Computed values

compound  symmetry  system  theory  remark  result
NH₂/H-terminated Si(100)-(2×1) (one of each per dimer, all NH₂ on the same side of the dimer row)  -  Ga atom (bonded to 3 C, and to N of the surface) of intact adsorbed GaMe3, θ = 0.85 nm⁻²  r2SCAN+rVV10  -  smallest bonded Ga–C distance 1.98 angstrom; largest bonded Ga–C distance 1.99 angstrom; distance from adsorbate Ga to the bonded surface N atom 2.15 angstrom; height above the topmost non-hydrogen atom of the adsorbate-free surface 1.7 angstrom
HfO₂(-111) in its monoclinic phase, terminated by 2.3 terminal and 2.3 bridging OH per square nanometre, with OH then replaced by F at a density of 3.1 per square nanometre  -  recoil ejection of F from the surface, primary knock-on atom F, 0.81 Å deeper than the outermost atom, 2 F–Hf bonds to the slab, directed along the normal toward vacuum, 1.31 nm² cell, 0 K  RPBE on r2SCAN geometries  not checked against measurements  unrelaxed removal energy of neutral F (all atoms fixed) 6.56 eV
the reaction SiH2Cl2* → SiHCl2* + H* on Ni/Si-terminated NiSi(111) precovered with 1.9 (Cp) per nm²  -  1.54 nm² cell  r2SCAN+rVV10//rev-vdW-DF2  the same calculation in rev-vdW-DF2 missed its lab check on clean surfaces' barriers; an adsorbed state may be short-lived; getting through the layer probably has a higher barrier; no saddle, as the path falls straight to the products; the top lies below the separated reactants or products  proposed-path barrier height above the adsorbed initial state -0.09 eV
monoclinic ZrO2  P21/c  Ge on Zr's site next to Hf on Zr's site, charge -1, spin 1/2, about C1 symmetry, nucleus: Ge with 3 O at 1.84 to 1.87 Å, part of the defect and with the most spin  DD-PBE0 on HSE06 geometries  this charge is never the stable one; the isotropic part lacks core polarization  a_iso(⁷³Ge) -1059 MHz; b(⁷³Ge) (hyperfine tensor with A∥ = a + 2b) -15.3 MHz
otherwise H-covered Si(001)-2×1 with rebonded SB steps  -  reaction BH3(g) → BH2* + H* (dissociative adsorption) at two neighbouring rebonded atoms at a step's foot (bare Ge and bare Ge), 4.73 nm² cell  HSE06-D3(BJ)//r2SCAN+rVV10  r2SCAN+rVV10 missed its lab check on barriers; a higher saddle may lie on the way; the saddle covers only a later part of the step; the saddle covers only part of the step  activation energy of the reverse reaction 0.52 eV
cleavage reaction N₂H₄(a) → 2 NH₂(a) on the NH-covered Ir(211) facet (9.1 NH per square nanometre)  -  slab cell with a surface area of 1.09 nm²  harmonic transition-state theory on optB88-vdW//rev-vdW-DF2  the same calculation in rev-vdW-DF2 missed its lab check on clean surfaces' barriers; the barrier may be too high, as the path starts above the reactants' lowest state; the saddle has no imaginary mode on a rigid slab; the layer rearranges into a higher form than its reference, and a lower one may exist; the barrier may be too low, as DFT didn't follow the whole path  log10 of the forward rate constant in s⁻¹ at 200 °C 3.7; log10 of the forward rate constant in s⁻¹ at 300 °C 5.3; log10 of the forward rate constant in s⁻¹ at 400 °C 6.4
COOH* dissociation to CO₂* + H* at the (100) surface of rhodium  -  -  harmonic transition-state theory on RPBE//rev-vdW-DF2  -  log10 of the forward rate constant in s⁻¹ at 200 °C 5.9; log10 of the forward rate constant in s⁻¹ at 300 °C 7.3; log10 of the forward rate constant in s⁻¹ at 400 °C 8.3; log10 of the reverse rate constant in s⁻¹ at 300 °C, per site at unit coverages 7.4
NbN  P-6m2  F trapped at a vacancy of N, F next to 6 Nb and 8 N  RPBE on rescaled r2SCAN geometries  not checked against measurements  Eb of interstitial F to the vacancy (no ZPE, Eb > 0 for attraction) 3.54 eV; Eb(F–vacancy) for interstitial F (positive = bound, incl. r²SCAN ZPE) 3.58 eV